With r2SCAN, we obtain for YCoGa5 (space group No. 123) an interband contribution to ε_2 at 3 eV of 22 and an interband contribution to ε_2 at 5 eV of 7.8.